First-principles data

1. Fe4SeS3, free-standing 2D crystal: LDA (remark: doubtful: the cell and its end members may not have kept one structure) energy of mixing from FeS and FeSe as such sheets -4.851 meV/atom